{"formula": "SrPt2ZnIn", "sg": "I-4m2", "xc": "r2SCAN", "remark": "metallic, and in good metals electrons carry most of the heat", "electronic thermal conductivity by Wiedemann Franz at 300 K [W/(m K)]": 62, "bulk over shear modulus": 3.91, "longitudinal sound speed [km/s]": 3.51, "transverse sound speed [km/s]": 1.53, "mean sound speed [km/s]": 1.73, "Debye temperature [K]": 186, "minimum lattice thermal conductivity [W/(m K)]": 0.47}
{"formula": "SrHfP2", "sg": "R-3m", "xc": "r2SCAN", "remark": "metallic, and in good metals electrons carry most of the heat", "electronic thermal conductivity by Wiedemann Franz at 300 K (PBEsol) [W/(m K)]": 23, "bulk over shear modulus": 1.45, "longitudinal sound speed [km/s]": 5.16, "transverse sound speed [km/s]": 3.09, "mean sound speed [km/s]": 3.42, "Debye temperature [K]": 360, "minimum lattice thermal conductivity [W/(m K)]": 0.79}
{"formula": "Hf5O2N5", "sg": "C2/m", "xc": "r2SCAN", "remark": "metallic, and in good metals electrons carry most of the heat", "electronic thermal conductivity by Wiedemann Franz at 300 K [W/(m K)]": 15, "bulk over shear modulus": 1.77, "longitudinal sound speed [km/s]": 6.14, "transverse sound speed [km/s]": 3.49, "mean sound speed [km/s]": 3.88, "Debye temperature [K]": 510, "minimum lattice thermal conductivity [W/(m K)]": 1.4}
{"formula": "cobalt palladium silicide (CoPdSi4)", "sg": "No. 166", "xc": "r2SCAN", "remark": "metallic, and in good metals electrons carry most of the heat", "electronic thermal conductivity by Wiedemann Franz at 300 K [W/(m K)]": 60, "bulk over shear modulus": 3.26, "longitudinal sound speed [km/s]": 6.51, "transverse sound speed [km/s]": 3.04, "mean sound speed [km/s]": 3.42, "Debye temperature [K]": 422, "minimum lattice thermal conductivity [W/(m K)]": 1.2}